Task: estimate the DFT (r2SCAN) result for Ni substituting for Co (site 1 of 5) in Fe3Co5 in P4mm (1 in 20).
Answer: density of states within about 0.4 eV of the Fermi energy 0.673 states/eV per atom, spin polarization around the Fermi energy -60.44 %, total spin magnetic moment of the cell 70.76 μB and largest local magnetic moment (spin contribution) 3.031 μB